DFT results

According to PBEsol on rescaled r2SCAN geometries, interstitial O in TiAl3 (space group I4/mmm) (another low site, O next to 1 Ti and 4 Al, 1.83 Å from the nearest ideal Ti site) (remark: not checked against measurements) has a relative energy (above r2SCAN's most stable site, which has O next to 3 Al and 2 Ti; without zero-point energy) of 0.00 eV.